Simulation summary

At the r2SCAN+SOC level, the (100) facet of Ba-Au-Ga-Al compound BaAu₂GaAl in P4/nmm (9.2 Å film) (remark: doubtful: it includes the strain energy of another functional's geometry) shows a surface energy of 0.79 J/m².

According to r2SCAN, a neutral native Sc interstitial in magnesium scandium molybdenum oxide (MgSc₂MoO₆) in R3 (40-atom cell) has a net spin moment of the cell of 9 μB and a largest spin moment on one atom of 1.695 μB.